Within HSE06, a neutral Sn-on-Co antisite defect (Sn_Co) in SnZnCoO4 in Imma (28-atom supercell, elemental reference states) (remark: doubtful: it includes the strain energy of another functional's geometry) is found to have a defect formation energy of 4.17 eV. Within PBEsol, a neutral Cs vacancy (V_Cs) in GaCsSe2 in C2 (32-atom supercell, elemental reference states) is found to have a defect formation energy of 3.57 eV. Within r²SCAN+SOC, a neutral Mg-on-Pt antisite defect (Mg_Pt) in GaPt2Mg in P4/mmm (32-atom supercell, elemental reference states) (remark: doubtful: it includes the strain energy of another functional's geometry) is found to have a defect formation energy of 1.36 eV. A neutral S vacancy (V_S) (site 1 of 7) in Bi2Pb3S6 in P-1 (44-atom supercell, elemental reference states) was studied in HSE06 (remark: doubtful: it includes the strain energy of another functional's geometry), where its defect formation energy equals 2.18 eV. Within SevenNet-l3i5 (machine-learned potential), a neutral Mg vacancy (V_Mg) in MgBaSi in Pnma (24-atom supercell, elemental reference states) is found to have a defect formation energy of 1.17 eV. A neutral B interstitial defect (B_i) in BaGe6 in P2_1/m (28-atom simulation cell, Ba-rich chemical potentials) was studied in r²SCAN, where its defect formation energy equals 2.18 eV. A neutral vanadium vacancy (Vac_V) (site 1 of 2) in V2Nb3TaC3 in P3m1 (36-atom supercell, elemental reference states) was studied in r²SCAN, where its defect formation energy equals 4.41 eV. A neutral Ni vacancy (V_Ni) (site 2 of 2) in ZnNi6Mn in P4/mmm (32-atom supercell, elemental reference states) was studied in r²SCAN, where its defect formation energy equals 1.72 eV. A neutral K-on-Ba antisite defect (K_Ba) in Ba2KO6I in R-3 (30-atom supercell, elemental reference states) was studied in SevenNet-0 (machine-learned potential), where its defect formation energy equals 3.75 eV. Within TM, a neutral Au-on-La antisite defect (Au_La) in Al4Au3PtLa2 in P-4m2 (30-atom supercell, elemental reference states) (remark: doubtful: it includes the strain energy of another functional's geometry) is found to have a defect formation energy of 3.70 eV. A neutral Ta-on-Nb antisite defect (Ta_Nb) (site 1 of 2) in WNb2TaP4 in Pmm2 (32-atom supercell, elemental reference states) was studied in PBEsol, where its defect formation energy equals 0.18 eV. Within PET-OMat-S (machine-learned potential), a neutral vanadium vacancy (Vac_V) in NiVSrAs2 in I-4m2 (25-atom supercell, elemental reference states) is found to have a defect formation energy of 0.38 eV. A neutral Mn vacancy in ZrMnPt2 in P4/mmm (32-atom cell, from the pure elements) was studied in r²SCAN, where its defect formation energy equals 1.09 eV. Within PBEsol, a neutral Te-on-I antisite defect (Te_I) in a sheet of CoTeI (36-atom supercell, elemental reference states) is found to have a defect formation energy of 0.98 eV. A neutral In vacancy (V_In) (site 2 of 3) in Al3Ga2In3As8 in Cm (48-atom supercell, elemental reference states) was studied in mBEEF (remark: doubtful: it includes the strain energy of another functional's geometry), where its defect formation energy equals 3.68 eV. Within PBEsol, a neutral Nb-on-Ti antisite defect (Nb_Ti) (site 2 of 2) in MoNbTi6C4 in R3m (24-atom supercell, elemental reference states) is found to have a defect formation energy of 0.36 eV.